Simulation summary

Crystal & Space group & Theory & net magnetic moment μ [μB per atom] \\
\hline
Rb$_{2}$NaCeF$_{6}$ & I4/m, no. 87 & r2SCAN+U & 0.10 \\
LaIn$_{2}$ & Imma, no. 74 & r2SCAN & 0.13 \\
CsRuHBr6 & P-1 & r2SCAN+rVV10 & 0.00 \\
VCoNiZn & P4mm & r2SCAN & 0.53 \\
ZrTiMoO$_{6}$ & Pc, no. 7 & r2SCAN+U & 0.22 \\
ZrCoIn & Pmma, no. 51 & r2SCAN & 0.00 \\
C$_{10}$H$_{6}$Br$_{2}$Cl$_{2}$CuF$_{2}$N$_{2}$ & P2$_{1}$/c, no. 14 & r2SCAN+rVV10 & 0.04 \\
Fe5W(PO4)6 & P1 & r2SCAN+U & 0.33 \\
K2CeScTe4 & P2/m & r2SCAN+rVV10 & 0.00 \\
Li$_{5}$Cu$_{3}$Ni$_{2}$O$_{10}$ & P$\bar{1}$, no. 2 & r2SCAN+U & 0.00 \\
Ni(BrO$_{4}$)$_{2}$·6H$_{2}$O & P$\bar{3}$, no. 147 & r2SCAN+rVV10 & 0.07 \\
YPuI$_{6}$ & C2, no. 5 & r2SCAN+rVV10 & 0.62 \\
Li$_{3}$CrO$_{4}$ & P2$_{1}$2$_{1}$2$_{1}$, no. 19 & r2SCAN+U & 0.12 \\
LaMn2B2 & I4/mmm & r2SCAN & 0.89 \\
Fe$_{4}$Rh$_{5}$Ir$_{4}$ & I4/m, no. 87 & r2SCAN & 0.00 \\
HfV2Ru5B2 & P4/mbm & r2SCAN & 0.00 \\
URu6P4 & P-6m2 & r2SCAN & 0.17 \\
Ca2MnPt2 & Immm & r2SCAN & 0.00 \\
Rb$_{3}$LiPu$_{2}$O$_{9}$ & P$\bar{3}$m1, no. 164 & r2SCAN+U & 0.00 \\
Li$_{5}$CrI$_{8}$ & Cmmm, no. 65 & r2SCAN+U+rVV10 & 0.21 \\
LaFeRuGe$_{2}$ & I$\bar{4}$m2, no. 119 & r2SCAN & 0.00 \\
LaMn$_{3}$Ti$_{4}$O$_{12}$ & Im$\bar{3}$, no. 204 & r2SCAN+U & 0.80 \\
Li2FeBr4 & Cmmm & r2SCAN+U & 0.00 \\
Zr7Co2Au2 & Imm2 & r2SCAN & 0.00 \\